ScNi₃ (Pm3̄m) / r2SCAN meta-GGA / shear modulus: 81 GPa / Young's modulus: 209 GPa
TiTa8W2 (C2/m) / DFT (PBEsol) / bulk modulus: 214 GPa
Pd₄AgGa (C2/m) / r2SCAN meta-GGA / shear modulus: 40 GPa / Young's modulus: 111 GPa
Bi₃FeO₇ (C222₁) / r2SCAN+rVV10 / magnetic moment: 0.0 μB per atom